KNaSr2Cl6 [R3] was studied in DFT-PBEsol, where its bulk elastic modulus equals 22 GPa.